Within r2SCAN+rVV10//rev-vdW-DF2, SiF adlayer on the Co/Si-terminated CoSi(100) surface (slab cell with a surface area of 1.17 nm²) (remark: not checked against measurements; the slab's lower magnetic state isn't used) is found to have a ΔE$_{f}$ per adsorbate at θ = 0.9 nm⁻² (ref. HF(g), SiH$_{4}$(g), H$_{2}$(g)) of -1.57 eV, a ΔE$_{f}$ per adsorbate at θ = 3.4 nm⁻² (ref. HF(g), SiH$_{4}$(g), H$_{2}$(g)) of -1.92 eV, a ΔE$_{f}$ per adsorbate at θ = 5.1 nm⁻² (ref. HF(g), SiH$_{4}$(g), H$_{2}$(g)) of -1.92 eV, a ΔE$_{f}$ per adsorbate at θ = 6.8 nm⁻² (ref. HF(g), SiH$_{4}$(g), H$_{2}$(g)) of -1.94 eV, a ΔE$_{f}$ per adsorbate at θ = 8.5 nm⁻² (ref. HF(g), SiH$_{4}$(g), H$_{2}$(g)) of -1.88 eV and a ΔE$_{f}$ per adsorbate at θ = 10.2 nm⁻² (ref. HF(g), SiH$_{4}$(g), H$_{2}$(g)) of -1.87 eV. an adlayer of CHC on Si-terminated tetragonal WSi2(112) (1.24 nm² cell) was studied in RPBE//rev-vdW-DF2 (remark: not checked against measurements; the surface itself rearranges), where its average formation energy per adsorbate with respect to CH$_{4}$ and H$_{2}$ gases, 11.3 adsorbates/nm² equals 4.12 eV and its average formation energy per adsorbate with respect to CH$_{4}$ and H$_{2}$ gases, 12.9 adsorbates/nm² equals 4.28 eV. Within optB88-vdW//rev-vdW-DF2, the CH$_{3}$C adlayer on the Si/Ti-terminated C54-TiSi$_{2}$(131) surface (a < b < c) (slab cell with a surface area of 1.11 nm²) (remark: not checked against measurements) is found to have an average formation energy per adsorbate with respect to CH$_{4}$ and H$_{2}$ gases, 0.9 adsorbates/nm² of 1.30 eV, an average formation energy per adsorbate with respect to CH$_{4}$ and H$_{2}$ gases, 1.8 adsorbates/nm² of 1.26 eV, an average formation energy per adsorbate with respect to CH$_{4}$ and H$_{2}$ gases, 2.7 adsorbates/nm² of 1.33 eV, an average formation energy per adsorbate with respect to CH$_{4}$ and H$_{2}$ gases, 3.6 adsorbates/nm² of 1.35 eV, an average formation energy per adsorbate with respect to CH$_{4}$ and H$_{2}$ gases, 5.4 adsorbates/nm² of 1.43 eV and an average formation energy per adsorbate with respect to CH$_{4}$ and H$_{2}$ gases, 7.2 adsorbates/nm² of 1.56 eV. Cl adatom overlayer on Al/Co-terminated CoAl(110) (slab cell with a surface area of 0.91 nm²) was studied in optB88-vdW//rev-vdW-DF2 (remark: not checked against measurements; at best metastable in rev-vdW-DF2), where its E$_{f}$ per adsorbate at 13.2 nm⁻² (average, referenced to Cl$_{2}$(g)) equals -1.41 eV. Within optB88-vdW//rev-vdW-DF2, OH on Al-terminated theta-CuAl$_{2}$(001) (slab cell with a surface area of 1.46 nm²) (remark: not checked against measurements) is found to have an average formation energy per adsorbate with respect to H$_{2}$O and H$_{2}$ gases, 0.7 adsorbates/nm² of -1.57 eV. an adlayer of Me-amd on Al-terminated RuAl(100) (1.61 nm² cell, Me-amd: N,N'-dimethylacetamidinate) was studied in rev-vdW-DF2 (remark: not checked against measurements; a forced packing, past saturation), where its ΔE$_{f}$ per adsorbate at θ = 4.3 nm⁻² (ref. CH$_{4}$(g), NH$_{3}$(g), H$_{2}$(g)) equals 3.13 eV. Within r2SCAN+rVV10//rev-vdW-DF2, CH$_{3}$O adlayer on the Al/Ni-terminated NiAl(110) surface (slab cell with a surface area of 0.94 nm²) (remark: not checked against measurements; the surface itself rearranges; at best metastable in rev-vdW-DF2; may be far too high, as forms that rebuild the surface were set aside) is found to have a ΔE$_{f}$ per adsorbate at θ = 12.8 nm⁻² (ref. CH$_{4}$(g), H$_{2}$O(g), H$_{2}$(g)) of 0.78 eV. SiH adlayer on the Co/Si-terminated CoSi$_{2}$(110) surface (slab cell with a surface area of 1.21 nm²) was studied in rev-vdW-DF2 (remark: not checked against measurements), where its average formation energy per adsorbate with respect to SiH$_{4}$ and H$_{2}$ gases, 0.8 adsorbates/nm² equals -0.84 eV, its average formation energy per adsorbate with respect to SiH$_{4}$ and H$_{2}$ gases, 2.5 adsorbates/nm² equals -0.79 eV, its average formation energy per adsorbate with respect to SiH$_{4}$ and H$_{2}$ gases, 4.9 adsorbates/nm² equals -0.80 eV, its average formation energy per adsorbate with respect to SiH$_{4}$ and H$_{2}$ gases, 7.4 adsorbates/nm² equals -0.82 eV, its average formation energy per adsorbate with respect to SiH$_{4}$ and H$_{2}$ gases, 9.9 adsorbates/nm² equals -0.79 eV and its average formation energy per adsorbate with respect to SiH$_{4}$ and H$_{2}$ gases, 10.7 adsorbates/nm² equals -0.71 eV. an adlayer of CH on Si-terminated PtSi(011) (axes b < a < c) (1.58 nm² cell) was studied in r2SCAN+rVV10//rev-vdW-DF2 (remark: not checked against measurements; may be too high, as it was run without spin), where its average formation energy per adsorbate with respect to CH$_{4}$ and H$_{2}$ gases, 0.6 adsorbates/nm² equals 2.08 eV. Within r2SCAN+rVV10//rev-vdW-DF2, an adlayer of ScCp on Sc/Si-terminated ScSi(010) (axes c < a < b) (1.16 nm² cell) (remark: not checked against measurements; lies above a mixture of thinner and denser layers in rev-vdW-DF2) is found to have a mean formation energy per adsorbate at 2.6 per nm², against Sc(s), CH$_{4}$(g) and H$_{2}$(g) of 4.53 eV. an adlayer of CH3C on Mo(110) (1.12 nm² cell) was studied in RPBE//rev-vdW-DF2, where its average formation energy per adsorbate with respect to CH$_{4}$ and H$_{2}$ gases, 8.9 adsorbates/nm² equals 1.98 eV, its average formation energy per adsorbate with respect to CH$_{4}$ and H$_{2}$ gases, 9.8 adsorbates/nm² equals 2.21 eV and its average formation energy per adsorbate with respect to CH$_{4}$ and H$_{2}$ gases, 10.7 adsorbates/nm² equals 2.41 eV. C$_{2}$H$_{5}$ adsorbed on Ru(0001) (slab cell with a surface area of 1.02 nm²) was studied in RPBE//rev-vdW-DF2 (remark: at best metastable in rev-vdW-DF2; a forced packing, past saturation), where its average formation energy per adsorbate with respect to CH$_{4}$ and H$_{2}$ gases, 9.8 adsorbates/nm² equals 3.08 eV and its average formation energy per adsorbate with respect to CH$_{4}$ and H$_{2}$ gases, 10.8 adsorbates/nm² equals 3.55 eV.